First-principles data

According to DFT-PBEsol, PbSnSeTe [P4/mmm] (+2% uniaxial strain parallel to [110]) has a mean transverse strain ε_trans of -0.089 %. According to DFT (LDA), Sr₂ZrRuO₆ [P4/mbm] (+1% uniaxial strain parallel to [110]) has a mean transverse strain ε_trans of -0.270 %. According to DFT-PBEsol, Ta₂AsP [P6̄m2] (+1% uniaxial strain parallel to [112̄0]) has a mean transverse strain ε_trans of -0.264 %. At the DFT-r2SCAN level, LaPt5 [P6/mmm] (-1.6% uniaxial strain along [1-100]) shows a mean transverse strain ε_trans of 0.530 %. At the DFT-r2SCAN level, Al2PSb [P3m1] (-0.5% uniaxial strain along [11-20]) shows a mean transverse strain ε_trans of 0.115 %. According to DFT-PBEsol, Ni₂Cu₃ [I4/mmm] (+2% uniaxial strain parallel to [110]) has a mean transverse strain ε_trans of -0.770 %. At the DFT-PBE level, NaLiTa2O6 [R3] (-1.5% uniaxial strain along [0001]) shows a mean transverse strain ε_trans of 0.393 %. At the DFT-PBEsol level, InGaCuO₄ [R3m] (+1% uniaxial strain parallel to [0001]) shows a mean transverse strain ε_trans of -0.388 %. According to DFT-PBE, ScAg₂ [I4/mmm] (+1% uniaxial strain parallel to [110]) has a mean transverse strain ε_trans of -0.179 %. According to DFT (LDA), Pt₆Ge₂Si [P6̄2m] (-1% uniaxial strain parallel to [11̄00]) has a mean transverse strain ε_trans of 0.453 %. According to DFT-PBEsol, Mg₂Cd₃Zn₃O₈ [P3m1] (+1.2% uniaxial strain parallel to [0001]) has a mean transverse strain ε_trans of -0.465 %. According to DFT-PBE, Bi2RuFeO6 [R3] (+0.8% uniaxial strain along [0001]) has a mean transverse strain ε_trans of -0.180 %. At the DFT (LDA) level, In₂AlSb₃ [P3m1] (+1% uniaxial strain parallel to [112̄0]) shows a mean transverse strain ε_trans of -0.279 %. According to DFT-PBE, In₂GaAlP₄ [R3m] (+2.4% uniaxial strain parallel to [112̄0]) has a mean transverse strain ε_trans of -0.599 %. At the DFT-PBE level, NiAgCu2 [R3m] (-1% uniaxial strain along [0001]) shows a mean transverse strain ε_trans of 0.284 %. At the DFT-PBEsol level, beta-divanadium nitride (-0.5% uniaxial strain parallel to [112̄0]) shows a mean transverse strain ε_trans of 0.143 %. At the DFT-PBE level, In3GaAs4 [R3m] (+2.4% uniaxial strain along [0001]) shows a mean transverse strain ε_trans of -0.497 %. According to DFT-PBEsol, GaAlBi₂ [P3m1] (-1.5% uniaxial strain parallel to [0001]) has a mean transverse strain ε_trans of 0.326 %. According to DFT-PBE, tetragonal PbTiO3 [P4mm] (-0.75% uniaxial strain along [001]) has a mean transverse strain ε_trans of 0.140 %. At the DFT-PBEsol level, Hg₈S₅Se₃ [P3m1] (+1.6% uniaxial strain parallel to [0001]) shows a mean transverse strain ε_trans of -0.513 %. At the DFT-PBE level, ZrW₅N₆ [P3̄1m] (+0.5% uniaxial strain parallel to [11̄00]) shows a mean transverse strain ε_trans of -0.144 %. According to DFT-r2SCAN, Pd6GeSi2 [P-62m] (+1.5% uniaxial strain along [11-20]) has a mean transverse strain ε_trans of -0.672 %. At the DFT-PBE level, Sc3InO6 [R3] (-3.6% uniaxial strain along [0001]) shows a mean transverse strain ε_trans of 0.911 %. At the DFT (LDA) level, TiTa₃Co₈ [P3m1] (-0.75% uniaxial strain parallel to [0001]) shows a mean transverse strain ε_trans of 0.205 %.